DFT results

Q: What does HSE give for an O vacancy near the interface of nitrided SiO2 on 4H-SiC(11-20) (0.6 Å into the amorphous SiO2 from interface 1, at a site bonded to 2 Si) (remark: one site in one model; the defect moves or rebonds away from this site)?
A: The net spin moment of the cell at charge -2 is 0.00 μ_B and the closest Si–Si distance across the vacancy at charge -2 is 2.96 Å.

Task: estimate the transition-state theory on HSE06-D3(BJ)//r²SCAN+rVV10 result for the reaction SiHCl3(g) → SiCl3* + H* (dissociative adsorption) at two top atoms that face each other across a trough (bare Si and bare Si) on Si(110) surface with all other surface sites capped by H (1.25 nm² slab cell) (remark: r2SCAN+rVV10 missed its lab check on barriers).
Answer: log10 of the reaction rate per free site in s⁻¹ from the gas at 1 Torr and 400 °C 3.7, log10 of the reaction rate per free site in s⁻¹ from the gas at 1 Torr and 600 °C 3.4, log10 of the reaction rate per free site in s⁻¹ from the gas at 1 Torr and 800 °C 3.2, log10 of the reaction rate per free site in s⁻¹ from the gas at 1 Torr and 1000 °C 3.2, log10 k (s⁻¹) for barrier crossing from the adsorbed state, 400 °C 11.1 and log10 k (s⁻¹) for barrier crossing from the adsorbed state, 600 °C 11.4

Q: What does r²SCAN with HSE06 band edges give for a substitutional Bi impurity at the Se site (Bi_{Se}) in MgZn₇Se₈ [F4̄3m, cubic] (ordered alloy, 16e Wyckoff site, 4-fold Zn coordination, average bond length 2.47 Å, defect-favouring growth limit, μ_Bi = 0 eV and μ_Se = -1.7 eV referenced to the pure elements) (remark: an unsure finite-size correction; not checked against measurements)?
A: The formation energy at the VBM for charge state +3 is 0.84 eV.

Task: estimate the LAK on r²SCAN geometries result for a Ga atom (bonded to 4 O; 2.40 Å from the defect) at interstitial H (charge -1; as a hydroxyl; nearest metals Ga at 2.4 Å, Ga at 2.4 Å, Ga at 2.9 Å, Ga at 3.3 Å and Ga at 3.4 Å) in Ga₂O₃ in the amorphous state (remark: such values missed their lab check; a learned potential made the glass; metals trap two of the electrons; includes a lasting rearrangement of the glass).
Answer: C_Q (e²qQ/h) of ⁷¹Ga 21.2 MHz